Computed values

Compound  Symmetry  System  Theory  Result
zircon-type LuVO4  I41/amd  gap: HSE06  the Bethe-Salpeter equation (on r²SCAN's bands)  BSE binding energy of the lowest singlet exciton 1.241 eV; energy of the lowest singlet exciton relative to the lowest triplet 353.6 meV
SrBAsO₅  P3₁21  -  DFT-HSE06  calculated smallest direct gap 5.52 eV
Ba3AsN  P63/m  -  r²SCAN+rVV10  calculated density 5.54 g/cm3; cohesive energy (E_coh) 3.98 eV/atom
KSnBr₃  Cmcm  -  DFT-HSE06  calculated smallest direct gap 2.89 eV